1. Rh2ZnIn2 (P4/mbm, no. 127), (100) surface plane, thickness t = 13.0 Å: SevenNet-l3i5 (machine-learned potential) surface energy σ 1.39 J/m2
2. Nb5Au (Cmmm), (100) surface, 6.9 Å film: GGA-PBEsol surface energy σ 2.39 J/m2
3. Ta2NbWRu2 (Cmmm, no. 65), (100) surface plane, thickness t = 6.7 Å: WC (remark: doubtful: it includes the strain energy of another functional's geometry) surface energy σ 2.94 J/m2
4. VW4Si3 (I4/mcm, no. 140), (101) surface plane, thickness t = 8.6 Å: MACE-MPA-0 (machine-learned potential) surface energy σ 2.30 J/m2
5. CaPtCuGa2 (I-4m2, no. 119), (100) surface plane, thickness t = 8.2 Å: r2SCAN+SOC (remark: doubtful: it includes the strain energy of another functional's geometry) surface energy σ 1.01 J/m2
6. PdNiCu2 (R-3m), (10-10) surface, 4.5 Å film: EAM (force field) surface energy σ 1.70 J/m2
7. MgPtAgGa (F-43m), (110) surface, 6.7 Å film: HSE06 hybrid DFT (remark: doubtful: it includes the strain energy of another functional's geometry) surface energy σ 0.90 J/m2
8. YbZnSn (P63mc, no. 186), (10-10) surface plane, thickness t = 4.0 Å: GGA-PBEsol surface energy σ 1.15 J/m2
9. La3CoGa3Sn2 (P-62m), (10-10) surface, 6.4 Å film: GAM (remark: doubtful: it includes the strain energy of another functional's geometry) surface energy σ 0.55 J/m2
10. Cs3Ag2Cl3Br2 (I4/mmm, no. 139), (100) surface plane, thickness t = 7.7 Å: DFT-LDA (remark: doubtful: it includes the strain energy of another functional's geometry) surface energy σ 0.25 J/m2
11. Ca2SnSe4 (Pbam, no. 55), (010) surface plane, thickness t = 5.8 Å: HSE06 hybrid DFT surface energy σ 0.58 J/m2
12. La2PdCuGe2 (P-6m2, no. 187), (11-20) surface plane, thickness t = 8.6 Å: PET-OMat-S (machine-learned potential) surface energy σ 1.12 J/m2
13. Zr2Ti2C3 (C2/m, no. 12), (001) surface plane, thickness t = 15.8 Å: MS-B86bl (remark: doubtful: it includes the strain energy of another functional's geometry) surface energy σ 2.05 J/m2
14. Cs2Cd2SnTe4 (C2/m), (010) surface, 9.3 Å film: r2SCAN+SOC (remark: doubtful: it includes the strain energy of another functional's geometry) surface energy σ 0.25 J/m2
15. Sr2PtZn (P21/m, no. 11), (100) surface plane, thickness t = 11.5 Å: PET-OMAD-S (machine-learned potential) surface energy σ 0.46 J/m2
16. CsGeBiBr6 (P312, no. 149), (11-20) surface plane, thickness t = 14.5 Å: PET-MAD-S 1.6 (machine-learned potential) surface energy σ 0.13 J/m2